{"compound": "the reaction Ru(acac)2(CO)2* → Ru(acac)(CO)2* + acac* on Ru(0001) precovered with 5.0 CH3 per nm²", "system": "1.59 nm² cell, acac: acetylacetonate", "method": "r²SCAN+rVV10//rev-vdW-DF2", "remark": "the same calculation in rev-vdW-DF2 missed its lab check on clean surfaces' barriers; the clean surface's value is doubtful", "difference in gas-referenced transition-state energy between the covered and clean surfaces (covered − clean) [eV]": 2.45}
{"compound": "reaction Rh(EtCp)(chd)* + O* → Rh(cyclo[C(CHCH3)CHCHCHCH])(chd)* + OH* on Rh(211) precovered with 7.9 O per nm²", "system": "1.78 nm² cell, chd: 1,3-cyclohexadiene", "method": "r²SCAN+rVV10//rev-vdW-DF2", "remark": "the same calculation in rev-vdW-DF2 missed its lab check on clean surfaces' barriers; the layer rearranges into a higher form than its reference, and a lower one may exist; the slab's lower magnetic state isn't used; the clean surface's cell may differ in width; it binds differently on the clean surface", "difference in gas-referenced transition-state energy between the covered and clean surfaces (covered − clean) [eV]": 1.82}
{"compound": "reaction Ir(MeCp)(chd)* → Ir(MeCp)* + chd* on Ir(111) precovered with 5.6 NH per nm²", "system": "1.61 nm² cell, chd: 1,3-cyclohexadiene", "method": "rev-vdW-DF2", "remark": "this method missed its lab check on clean surfaces' barriers; the layer has a lower arrangement that the search missed; the search may have missed a lower arrangement of the layer; a lower path, on which other bonds change too, may exist; the clean surface's value is doubtful; DFT didn't follow the whole path; it binds differently on the clean surface", "difference in gas-referenced transition-state energy between the covered and clean surfaces (covered − clean) [eV]": 0.70}
{"compound": "the reaction HCHO* → CH2* + O* on Mo(110) precovered with 1.7 C6H6 per nm²", "system": "1.75 nm² cell", "method": "r²SCAN+rVV10//rev-vdW-DF2", "remark": "the same calculation in rev-vdW-DF2 missed its lab check on clean surfaces' barriers; the clean surface's cell may differ in width", "difference in gas-referenced transition-state energy between the covered and clean surfaces (covered − clean) [eV]": 0.03}